Calculated properties

| formula | system | theory | nearest-neighbor Fe-O distance (charge state +3) [Å] | nearest-neighbor Fe-O distance (charge state +2) [Å] | nearest-neighbor Fe-O distance (charge state +1) [Å] | nearest-neighbor Fe-O distance (charge state 0) [Å] | nearest-neighbor Fe-O distance (charge state -1) [Å] |
|---|---|---|---|---|---|---|---|
| cubic dysprosium oxide | iron interstitial defect | DFT-HSE06 | 1.84 | 2.06 | 2.26 | 2.32 | 1.98 |